DFT results

Crystal  Space group  Functional  Result
Zr₂Pd₃Si  R3̄m  PBEsol+DMFT  largest long-lived d-shell local moment in the paramagnetic state 0.026 μB; largest instantaneous d-shell moment m_inst 0.791 μB; quasi-particle mass in units of the bare band mass 1.011
ordered CuAl₀.₅Ga₁.₅O₄  R3̄m  PBEsol+DMFT  largest long-lived d-shell local moment in the paramagnetic state 0.948 μB; largest instantaneous d-shell moment m_inst 0.977 μB